DFT results

r2SCAN+rVV10 gives anatase-phase TiO2 in which 1 B and 1 Ta replace Ti atoms in a cell of 8 formula units (lowest arrangement found, stress-free, space group P1, the ideal anatase cell's axes a ≤ b) (remark: not checked against measurements; includes local shifts around the defects) a mean polar displacement of Ti along a of 0.012 Å, a mean polar displacement of Ti along b of 0.027 Å and a mean polar displacement of Ti along c of 0.009 Å.

r2SCAN+rVV10 gives wurtzite GaN with Lu on 33.3% of the cation sites ((0001) film at +1% biaxial strain, one quasi-random Ga32Lu16N48 cell) a mean Bader charge of Ga of 1.62 e, a mean Bader charge of Lu of 1.95 e and a mean Bader charge of N of -1.73 e.

r2SCAN+rVV10 predicts that the reaction SiH3(g) + H* → SiH4(g) (abstraction by a radical) at a surface Si atom on (2×1) phase of H-covered Si(001) (2.36 nm² cell) (remark: this method missed its lab check on barriers; a barrierless path may exist) has an activation barrier (from the adsorbed state) of 0.06 eV, a transition-state energy (relative to the separated reactants) of -0.14 eV, a reverse barrier (from the adsorbed products) of 0.57 eV and an overall barrier (largest rise from any state to a later one, desorption included) of 0.22 eV.

DFT (r2SCAN) gives a Li–vacancy defect pair (LiZn–VO) in IGZO in No. 10 (with its cations ordered, on the O site with 3 In + 1 Zn neighbours at a mean 2.12 Å, net spin 0 μB at charge +1 and 1 μB at charge 0, in a metastable form at charge +1) (remark: one charge is never the lowest (negative U); one charge would lose its carrier to a band; such barriers missed their lab check, and real ones can be far lower) a classical capture barrier from the configuration-coordinate curves (hole capture at charge 0) of 0.24 eV.

r2SCAN ΔSCF on r2SCAN+rVV10 geometries gives a Cl atom (in Cl3Hf; bonded to Hf, and to Mo of the surface) of reacted HfCl4 (split into Cl3Hf (on Mo and O) and Cl (on Mo)) on Mo(110), with half a layer of O in threefold hollows (2×1) (coverage 0.89 per nm²) (remark: not checked against measurements; other products may be lower) a core-level Cl 2p3/2 binding-energy shift (relative to Cl bonded to Hf in gaseous HfCl4, after adding the adsorbate-free surface's work function) of -1.99 eV, an initial-state part of the Cl 2p3/2 shift (relative to Cl bonded to Hf in gaseous HfCl4, after adding the adsorbate-free surface's work function) of 0.52 eV and a final-state (screening) part of the Cl 2p3/2 shift (relative to Cl bonded to Hf in gaseous HfCl4, after adding the adsorbate-free surface's work function) of -2.51 eV.

HSE06 on r2SCAN+rVV10 geometries gives a free-standing (112) film of 8 cation layers cut from tetragonal (P42/nmc) Hf0.5Zr0.5O2 (indexed on a 3.6 × 3.6 × 5.2 Å cell, Hf and Zr in alternate planes, at -1.5% biaxial strain, bare) (remark: not checked against measurements; the k-mesh can miss a band edge) an ionisation energy (face with the higher vacuum level) of 6.68 eV, an ionisation energy (face with the lower vacuum level) of 6.63 eV, an electron affinity (face with the higher vacuum level) of 2.15 eV, an electron affinity (face with the lower vacuum level) of 2.10 eV and a calculated band gap (counting any surface states) of 4.5 eV.

PBE0-D3(BJ) predicts that the gas-phase reaction SnF3Cl → SnF2Cl + F has a Sn-F distance to the leaving ligand in the reactant of 1.884 Å, a total Wiberg-Mayer bond order to the leaving ligand of 0.64, a relaxed force constant of the bond that breaks of 432 N/m, a Bader charge on the leaving ligand in the reactant of -0.69 e and an electronic dissociation energy to unrelaxed fragments of 445 kJ/mol.

r2SCAN-D4//ωB97X-D3(BJ) predicts that e + TaOI → I + TaO+ + 2e (dissociative ionization, gas phase) (remark: not checked against measurements; includes a large, rough spin-orbit shift; a ground state's spin is unsure) has a thermochemical threshold energy at 0 K of 11.00 eV.

transition-state theory on HSE06-D3(BJ)//r2SCAN+rVV10 gives the ligand transfer F* + SiCl2(CH3)2 → Cl* + SiFCl(CH3)2, which hands Cl to a top Hf atom (originally bonded to 5 F and 1 O) on amorphous HfO2 surface with an F coverage of 6.7 nm⁻² (1.19 nm² cell) (remark: r2SCAN+rVV10 missed its lab check on barriers; a higher saddle may lie on the way; one patch of a glass that a learned potential made; the barrier may be largely the molecule's release from another site; the surface is metastable, as it has a lower form) a log10 of the rate of crossing the barrier in s⁻¹ (from the gas at 1 Torr, per free site, 250 °C) of -2.2, a log10 of the rate of crossing the barrier in s⁻¹ (from the gas at 1 Torr, per free site, 350 °C) of -1.8, a log10 of the rate constant of crossing the barrier in s⁻¹ (from the adsorbed state, 150 °C) of -3.8, a log10 of the rate constant of crossing the barrier in s⁻¹ (from the adsorbed state, 250 °C) of -0.9 and a log10 of the rate constant of crossing the barrier in s⁻¹ (from the adsorbed state, 350 °C) of 1.1.

r2SCAN+rVV10//rev-vdW-DF2 gives the surface step HI* + O* → OH* + I* over Al/Rh-terminated RhAl(110) (remark: not checked against measurements) a reaction energy (each species adsorbed separately) of -1.59 eV.

ωB97M-V//r2SCAN+rVV10 gives SiPh(OMe)3 adsorbed on amorphous SiO2 with 2.1 OSiMe3 and 2.1 OH per nm² (coverage 0.69 per nm², intact) (remark: not checked against measurements; distant slab atoms move, so it may depend on the cell's size; one small patch, and a learned potential made the glass; the surface is metastable, as it has a lower form) an adsorption energy (negative if bound) of -1.06 eV.

DFT (r2SCAN) gives tungsten in No. 229 (in biaxial tension in (100), equal strains in the plane, free along its normal) a mean in-plane true stress (at 0.8% biaxial strain) of 4.90 GPa, a mean in-plane true stress (at 2% biaxial strain) of 11.6 GPa, a mean in-plane true stress (at 4% biaxial strain) of 21.3 GPa, a mean in-plane true stress (at 6% biaxial strain) of 29.2 GPa, a mean in-plane true stress (at 8% biaxial strain) of 34.5 GPa and a mean in-plane true stress (at 9% biaxial strain) of 35.8 GPa.

DFT (PBEsol) gives interstitial Ag (Ag_i) diffusion in β-silicon nitride (path: the lowest for long-range travel along one line, charge 0) (remark: not checked against measurements) a migration barrier of 0.08 eV and a migration volume (positive if pressure raises the barrier) of 0.0 Å³.

r2SCAN+rVV10 predicts that polar orthorhombic (Pca2_1) Hf0.5Zr0.5O2, Ga on 6.25% of cation sites, Sc on 6.25% of cation sites, compensating O vacancies on 3.12% of O sites (stress-free, one quasi-random Hf14Zr14Ga2Sc2O62 cell, single domain, axis 1 the long one and 3 along the polarization as counted from fluorite) (remark: not checked against measurements; a more distorted form of the stress-free polar phase is lower) has an elastic constant C11 of 316 GPa, an elastic constant C22 of 369 GPa, an elastic constant C33 of 368 GPa, an elastic constant C23 of 126 GPa, an elastic constant C13 of 95 GPa and an elastic constant C12 of 121 GPa.

r2SCAN on r2SCAN+rVV10 geometries predicts that the adsorbed product of the step Ru(dmbd)(CO)3 → C9H9O3Ru* + H* (Ru(dmbd)(CO)3 dissociates at a C-H bond of one of the diene's methyls; dmbd = 2,3-dimethylbutadiene) on bare Pt(111) (coverage 0.94 per nm²) (remark: the program warned about the relaxation's electronic state; the product may have lower forms) has a work function with the adsorbate of 4.70 eV.

PBEsol ΔSCF on HSE06 geometries predicts that a Si atom (bonded to 4 Si at 2.36 to 2.43 Å; 2.6 Å from the defect's centre; 1.5 Å into the Si from the interface) at interstitial H (charge -1; 0.5 Å into the amorphous SiO2 from the interface) in a stack of SiO2-covered Si(111) (remark: atoms' shifts narrowly missed their lab check; one small model of the interface; the frozen core made Si's shifts 12% too large in test molecules) has a core-level Si 2p binding-energy shift (relative to the mean line inside the Si without the defect) of -0.88 eV, an initial-state part of the Si 2p shift (relative to the mean line inside the Si without the defect) of -0.92 eV and a final-state (screening) part of the Si 2p shift (relative to the mean line inside the Si without the defect) of 0.04 eV.